Formula, System, Method, Remark, Bond dissociation energy at 0 K [eV]
NbCl₄ + F channel of gas-phase NbFCl₄ dissociation, -, PBE0-D3(BJ)//ωB97X-D3(BJ), not checked against measurements, 4.41
NbF₅ + NbF₅ fragmentation channel of gas-phase (NbF₅)2, -, ωB97M-V//ωB97X-D3(BJ), not checked against measurements, 1.01
Se(SiH₃) + Cl channel of gas-phase Se(SiH₃)Cl dissociation, -, PBE0-D3(BJ)//ωB97X-D3(BJ), not checked against measurements, 2.57
the gas-phase dissociation TiEtCl → TiEt + Cl, -, B2GP-PLYP-D3(BJ)//ωB97X-D3(BJ), not checked against measurements, 5.06
HfCl₂(NH₃) → HfCl₂ + NH₃ (gas phase), -, B2GP-PLYP-D3(BJ)//ωB97X-D3(BJ), not checked against measurements; spin-contaminated, 0.83
gas-phase dissociation pyrimidine → C4H3N2 (SMILES [c]1cncnc1) + H, -, CCSD(T)//ωB97X-D3(BJ), not checked against measurements, 4.87
the gas-phase dissociation CH2(SiCl3)2 → SiCl3CHSiCl3 + H, parent molecule: bis(trichlorosilyl)methane, B2GP-PLYP-D3(BJ)//ωB97X-D3(BJ), not checked against measurements, 4.19
gas-phase dissociation GaH3(NHMe2) → GaH3 + HNMe2, -, r²SCAN-D4//ωB97X-D3(BJ), not checked against measurements, 1.11
gas-phase dissociation Zr(MeCp)2 → Zr(MeCp) + MeCp, -, B2GP-PLYP-D3(BJ)//ωB97X-D3(BJ), not checked against measurements; a ground state's spin is unsure; an electronic state is unsure, 5.18
SeOF₂ + O channel of gas-phase SeO₂F₂ dissociation, -, PBE0-D3(BJ)//ωB97X-D3(BJ), not checked against measurements, 2.10
ZrCl₄(C₂H₄) → ZrCl₄ + C₂H₄ (gas phase), -, B2GP-PLYP-D3(BJ)//ωB97X-D3(BJ), not checked against measurements, 0.24
Mo(OH) + F channel of gas-phase MoF(OH) dissociation, -, CCSD(T)//ωB97X-D3(BJ), not checked against measurements, 5.42
SnCl₂ + Br channel of gas-phase SnCl₂Br dissociation, -, r²SCAN-D4//ωB97X-D3(BJ), not checked against measurements, 1.54
the gas-phase dissociation SiH2(OiPr) → SiH2 + OiPr, -, ωB97M-V//ωB97X-D3(BJ), not checked against measurements, 3.64
GeH₂(GeH₃) → GeH₂ + GeH₃ (gas phase), -, CCSD(T)//ωB97X-D3(BJ), not checked against measurements, 1.91
RhF(OH) → RhF + OH (gas phase), -, B2GP-PLYP-D3(BJ)//ωB97X-D3(BJ), not checked against measurements, 3.40
gas-phase dissociation SiHMeCl2 → SiHCl2 + CH3, -, PBE0-D3(BJ)//ωB97X-D3(BJ), not checked against measurements, 3.81
Fe(CO)₄(PH₃) → Fe(CO)₄ + PH₃ (gas phase), -, r²SCAN-D4//ωB97X-D3(BJ), not checked against measurements; the double hybrid and the other functionals disagree; a ground state's spin is unsure, 1.53
the gas-phase dissociation TaCl4(OiPr) → TaCl3(OiPr) + Cl, -, PBE0-D3(BJ)//ωB97X-D3(BJ), not checked against measurements, 3.92
the gas-phase dissociation GeF3(NH2) → GeF2(NH2) + F, -, r²SCAN-D4//ωB97X-D3(BJ), not checked against measurements, 5.21
CoO + Cl channel of gas-phase CoOCl dissociation, -, ωB97M-V//ωB97X-D3(BJ), not checked against measurements, 3.96
SnCl₂I + Cl channel of gas-phase SnCl₃I dissociation, -, CCSD(T)//ωB97X-D3(BJ), not checked against measurements, 3.52
gas-phase dissociation Mo(NMe2)4 → Mo(NMe2)3 + NMe2, -, r²SCAN-D4//ωB97X-D3(BJ), not checked against measurements, 2.73
gas-phase dissociation InMe2(iBu) → InMe(iBu) + CH3, -, r²SCAN-D4//ωB97X-D3(BJ), not checked against measurements, 2.43